Calculated properties

| Formula | System | Method | Remark | Result |
|---|---|---|---|---|
| clean Si(001)-2×1, strained by +1.5% in its plane | neutral C atom on Si's site, 2.44 nm² cell | rev-vdW-DF2//r2SCAN+rVV10 | r2SCAN+rVV10 missed its lab check | segregation energy from the ninth atomic layer to the sixth atomic layer (negative if favourable) -0.05 eV |
| clean strained Si(001)-(2×1), ε∥ = −3.0% | neutral Sn atom on Si's site, 2.22 nm² surface cell | HSE06-D3(BJ)//r2SCAN+rVV10 | r2SCAN+rVV10 missed its lab check | segregation energy from the ninth atomic layer to the sixth atomic layer (negative if favourable) -0.02 eV |
| H/Si(001)-(2×1) with ε∥ = +3.0% | neutral Sb atom on Si's site, 2.51 nm² surface cell | rev-vdW-DF2//r2SCAN+rVV10 | r2SCAN+rVV10 missed its lab check | segregation energy from the ninth atomic layer to the sixth atomic layer (negative if favourable) -0.02 eV; segregation energy from the ninth atomic layer to the top atomic layer, with that site's H gone to the gas as ½ H2 (negative if favourable) -1.02 eV |
| H-covered Si(001)-2×1 | neutral P atom on Si's site, 2.36 nm² cell | r2SCAN+rVV10 | this method missed its lab check | segregation energy from the ninth atomic layer to the sixth atomic layer (negative if favourable) 0.01 eV; segregation energy from the ninth atomic layer to the top atomic layer, with that site's H gone to the gas as ½ H2 (negative if favourable) -0.70 eV |
| Si(001)-(2×1):Br | neutral Ge atom on Si's site, 2.36 nm² surface cell | HSE06-D3(BJ)//r2SCAN+rVV10 | r2SCAN+rVV10 missed its lab check | segregation energy from the ninth atomic layer to the sixth atomic layer (negative if favourable) 0.00 eV |
| clean strained Ge(001)-(2×1), ε∥ = −3.0% | neutral P atom on Ge's site, 1.20 nm² surface cell | r2SCAN+rVV10 | this method missed its lab check | segregation energy from the ninth atomic layer to the sixth atomic layer (negative if favourable) -0.18 eV |
| Ge(001)-(2×1):Cl | neutral As atom on Ge's site, 1.28 nm² surface cell | RPBE//r2SCAN+rVV10 | r2SCAN+rVV10 missed its lab check | segregation energy from the ninth atomic layer to the sixth atomic layer (negative if favourable) -0.10 eV; segregation energy from the ninth atomic layer to the top atomic layer, with that site's Cl gone to the gas as ½ Cl2 (negative if favourable) 0.20 eV |
| Ge(001)-(2×1):H | neutral Sn atom on Ge's site, 1.28 nm² surface cell | r2SCAN+rVV10 | this method missed its lab check | segregation energy from the ninth atomic layer to the sixth atomic layer (negative if favourable) -0.01 eV |
| Cl-covered Si(001)-2×1 | neutral Pb atom on Si's site, 2.36 nm² cell | RPBE//r2SCAN+rVV10 | r2SCAN+rVV10 missed its lab check | segregation energy from the ninth atomic layer to the sixth atomic layer (negative if favourable) -0.02 eV |